Computed values

Within optB86b-vdW, GaSe-prototype InS (one layer) over a polar α-In2Se3-prototype In2S3 monolayer (1×1 InS (GaSe type) cell on 1×1 polar-layer cell, polar layer strained to fit, P pointing away from InS, which is on the polar layer's sixfold side) (remark: not checked against measurements) is found to have a valence band offset (GaSe-type InS's edge minus the polar layer's) of 0.629 eV, a valence band edge of GaSe-type InS relative to the vacuum below the polar layer of -5.083 eV, a conduction band offset (GaSe-type InS's edge minus the polar layer's) of 1.037 eV and a conduction band edge of GaSe-type InS relative to the vacuum below the polar layer of -3.434 eV. monolayer SnSe2 on a polar monolayer of α-In2Se3-type Al2Se3 (1×1 on 1×1 cells, the polar layer strained to fit, the polar layer's dipole towards SnSe2, which lies on its fourfold side) was studied in optB86b-vdW (remark: not checked against measurements; rough, as the gap is nearly or fully closed), where its valence band offset (SnSe2's edge minus the polar layer's) equals -0.739 eV, its valence band edge of SnSe2 relative to the vacuum below the polar layer equals -7.468 eV, its conduction band offset (SnSe2's edge minus the polar layer's) equals -1.782 eV and its conduction band edge of SnSe2 relative to the vacuum below the polar layer equals -6.726 eV.